Q: What does DFT (r2SCAN) give for Ta4Mo5 in I4/mmm?
A: The formation enthalpy is -0.12 eV atom⁻¹.

Task: estimate the r2SCAN+SOC result for a (100)-oriented LaIr2SnSb surface in P4/nmm (film 4.4 angstroms in thickness).
Answer: electron work function 3.79 eV

Task: estimate the HSE06+D3(BJ) result for Te substituting for Se in Ge2S3Se in Cm (1 in 6).
Answer: computed largest gap near EF 2.394 eV and computed ε(lowest unoccupied) − ε(highest occupied) 2.394 eV

Q: What does r2SCAN+rVV10 give for a (001)-oriented orthorhombic yttrium nickelate surface (film 7.7 angstroms in thickness)?
A: The IP is 5.91 eV.

Q: What does OFR2 give for a (110)-oriented Li8Pb3 surface in C2/m (film 8.1 angstroms in thickness) (remark: doubtful: it includes the strain energy of another functional's geometry)?
A: The surface energy γ is 0.81 J/m^2.

Task: estimate the r2SCAN+rVV10 result for a sheet of W3MoS4Te4 in Cm (2 layers).
Answer: conduction band minimum below the vacuum level 3.85 eV

Task: estimate the DFT (r2SCAN) result for the point defect Sn_In in ScZr9In2 in P4/mmm (1/4 substitution).
Answer: lattice parameter a 4.490 angstrom, unit-cell parameter c 13.53 angstrom, average distance from the dopant site to its 12 nearest neighbors 3.166 angstrom and change in cell volume per atom -0.048 %

Task: estimate the r2SCAN+rVV10 result for the point defect Sb_Pb (site 1 of 2) in MgPb4S5 in C2/m (1/12 substitution).
Answer: substitution energy 1.73 eV

Q: What does DFT (r2SCAN) give for the point defect In_Ga⁰ (site 1 of 2) in InCu3Ga4O8 in Pmm2 (supercell of 32 atoms)?
A: The average outward movement of the atoms coordinating the defect site is 0.114 angstrom and the maximum change in position of a host atom is 0.126 angstrom.

Q: What does DFT (r2SCAN) give for In2Al4P3As3 in Cm?
A: The theoretical density is 3.893 g/cm3, the nearest-neighbor distance averaged over all atoms is 2.439 angstrom and the mean bond length at the Al site for 4-fold coordination is 2.431 angstrom.

Q: What does DFT (LDA) give for the (100) surface of Pb5S3SeTe in Imm2 (8.5 Å film) (remark: doubtful: it includes the strain energy of another functional's geometry)?
A: The surface energy γ is 0.38 J/m^2.

Task: estimate the DFT (LDA) result for YRu2Zn2C in P4/mmm.
Answer: density of electronic states g(E) within roughly 0.4 eV on either side of the Fermi level 0.486 states/eV per atom

Task: estimate the hybrid DFT (HSE06) result for Bi substituting for Ta in CuAl2-type Ta2Ni in I4/mcm (1 in 16).
Answer: density of electronic states g(E) within roughly 0.4 eV on either side of the Fermi level 0.612 states/eV per atom

Task: estimate the hybrid DFT (HSE06) result for the (110) surface of IrRhZnSn in F-43m (11.0 Å film).
Answer: density of electronic states g(E) within roughly 0.2 eV on either side of the Fermi level 0.333 states/eV per atom

Q: What does DFT (PBEsol) give for ordered CdS0.75Se0.25 in P3m1?
A: The computed largest gap near EF is 0.726 eV and the computed ε(lowest unoccupied) − ε(highest occupied) is 0.726 eV.

Q: What does hybrid DFT (HSE06) give for Sn substituting for Ta in L12 TaRh3 in Pm-3m (1 in 8)?
A: The substitution energy is 1.19 eV.

Q: What does MS1 give for Rb2ZrBr6 in Fm-3m?
A: The volume per atom is 36.6 Å³/atom.

Task: estimate the PET-MAD-S 1.6 (machine-learned potential) result for Ga5ScN6 in C2/m.
Answer: Voigt–Reuss–Hill shear modulus 138.8 GPa, Young's modulus (Voigt–Reuss–Hill average) 350.3 GPa, highest Γ-point phonon frequency of the simulation cell 690.2 cm^-1, polycrystalline Poisson's ratio ν (Hill average) 0.262, polycrystalline longitudinal elastic wave velocity vl 7.928 km s⁻¹ and S-wave velocity of the polycrystalline material 4.502 km s⁻¹

Task: estimate the DFT (PBEsol) result for FeAlGe in P4/nmm.
Answer: K0 143 GPa

Task: estimate the BEEF-vdW result for a (100)-oriented Pb3SnSe4 surface in I4/mmm (film 15.2 angstroms in thickness).
Answer: IP 4.36 eV

Task: estimate the hybrid DFT (HSE06) result for Hf2RuZn in P4/mmm (remark: doubtful).
Answer: ⟨vF⟩ 5.247 10⁵ m/s

Q: What does DFT (PBEsol) give for a (100)-oriented BaCaCdAsBi surface in Cmc21 (film 4.6 angstroms in thickness)?
A: The computed minimum vertical band gap is 0.838 eV.

Q: What does hybrid DFT (HSE06) give for the point defect Hg_Au in Au3Ag3Al2 in P-62m (1/9 substitution)?
A: The density of electronic states g(E) within roughly 0.4 eV on either side of the Fermi level is 0.194 states/eV per atom.

Q: What does N12 give for LuY2FeCo8 in R3m (remark: doubtful: it includes the strain energy of another functional's geometry)?
A: The mixing enthalpy with respect to R-3m LuY2Fe9 and R-3m LuY2Co9 is -16.50 meV per atom.